rhombohedral titanium chromium nitride (Ti3CrN4) (R-3m) by HSE06 → density of states N(E) averaged over approximately EF ± 0.2 eV 0.241 states/eV per atom, spin polarization ratio near the Fermi energy -31.16 %, maximum spin magnetic moment on a single atom 2.406 μB
tetragonal calcium tin nitride (Ca4Sn2N) (I41/amd), (001) slab, film 7.2 angstroms in thickness by PBEsol (remark: doubtful) → density of states N(E) averaged over approximately EF ± 0.2 eV 0.645 states/eV per atom
(110)-oriented tetragonal intermetallic IrNi3CuAl5 surface (P4mm), film 8.2 angstroms in thickness by r2SCAN+rVV10 → density of states N(E) averaged over approximately EF ± 0.2 eV 0.441 states/eV per atom
tetragonal intermetallic YAg8 (I4/mmm) by SCAN+rVV10 → density of states N(E) averaged over approximately EF ± 0.2 eV 0.382 states/eV per atom
Zr2Ni7 (C2/m), (001) surface, 6.0 Å film by r2SCAN → density of states N(E) averaged over approximately EF ± 0.2 eV 1.382 states/eV per atom
rhombohedral intermetallic V4W (R-3m) by mTASK → density of states N(E) averaged over approximately EF ± 0.2 eV 1.340 states/eV per atom
tetragonal intermetallic Ag8In (I4/mmm) by HSE06 → density of states N(E) averaged over approximately EF ± 0.2 eV 0.231 states/eV per atom
(100)-oriented orthorhombic intermetallic Nb4Pt surface (Fmmm), film 3.4 angstroms in thickness by WC (remark: doubtful) → density of states N(E) averaged over approximately EF ± 0.2 eV 1.177 states/eV per atom
ZrInSeS (R3m), (11-20) surface, 3.6 Å film by SCAN+rVV10 → density of states N(E) averaged over approximately EF ± 0.2 eV 0.477 states/eV per atom
Co, thin (0001)-oriented layer, ~10 Å thick by LDA → density of states N(E) averaged over approximately EF ± 0.2 eV 0.960 states/eV per atom, spin polarization ratio near the Fermi energy -66.78 %, maximum spin magnetic moment on a single atom 1.707 μB
(110)-oriented tetragonal intermetallic Ru2CoCuAl4 surface (P4mm), film 8.4 angstroms in thickness by PBEsol → density of states N(E) averaged over approximately EF ± 0.2 eV 0.641 states/eV per atom, maximum spin magnetic moment on a single atom 0.000 μB
(11-20)-oriented hexagonal intermetallic MnCo3 surface (P-6m2), film 4.9 angstroms in thickness by PBEsol → density of states N(E) averaged over approximately EF ± 0.2 eV 1.358 states/eV per atom, spin polarization ratio near the Fermi energy -26.86 %
orthorhombic intermetallic Nb5Bi (Cmmm) by r2SCAN → density of states N(E) averaged over approximately EF ± 0.2 eV 0.770 states/eV per atom
monoclinic niobium tungsten palladium silicide (NbWPd2Si2) (P21/m), (010) slab, film 3.7 angstroms in thickness by HSE06 → density of states N(E) averaged over approximately EF ± 0.2 eV 0.393 states/eV per atom
Ca3CrN3 (Cmcm), (001) surface, 7.5 Å film by LDA → density of states N(E) averaged over approximately EF ± 0.2 eV 0.303 states/eV per atom, spin polarization ratio near the Fermi energy 54.49 %, maximum spin magnetic moment on a single atom 0.884 μB
(101)-oriented tetragonal intermetallic Ca5Mg4Y surface (P4/mmm), film 15.2 angstroms in thickness by optB88-vdW → density of states N(E) averaged over approximately EF ± 0.2 eV 1.171 states/eV per atom
monoclinic iridium tin sulfide (IrSnS4) (C2/m), ultrathin sheet, 1-layer slab by r2SCAN+D3(BJ) → density of states N(E) averaged over approximately EF ± 0.2 eV 0.891 states/eV per atom
tetragonal intermetallic Co4NiAl5 (P4/mmm) by LDA → density of states N(E) averaged over approximately EF ± 0.2 eV 0.537 states/eV per atom
MnP-type ZrTe (Pnma), (110) surface, 8.3 Å film by v2-sregTM → density of states N(E) averaged over approximately EF ± 0.2 eV 0.806 states/eV per atom
intermetallic W2Cr, thin (101)-oriented layer, ~12 Å thick ({310} of the parent cubic lattice) by HSE06 → density of states N(E) averaged over approximately EF ± 0.2 eV 0.471 states/eV per atom
iron germanide (Fe2Ge), thin (110)-oriented layer, around 11 angstroms thick, outermost iron swapped out for ruthenium by LDA → density of states N(E) averaged over approximately EF ± 0.2 eV 0.950 states/eV per atom, spin polarization ratio near the Fermi energy -11.10 %, maximum spin magnetic moment on a single atom 2.082 μB
hexagonal intermetallic La3CoAl3Sn2 (P-62m) by HSE12s → density of states N(E) averaged over approximately EF ± 0.2 eV 0.237 states/eV per atom
(110)-oriented cubic intermetallic IrRhZnAl surface (F-43m), film 10.5 angstroms in thickness by r2SCAN+SOC → density of states N(E) averaged over approximately EF ± 0.2 eV 0.378 states/eV per atom
PdAl2, (110) film, about 15 Å thick by rMGGAC → density of states N(E) averaged over approximately EF ± 0.2 eV 0.373 states/eV per atom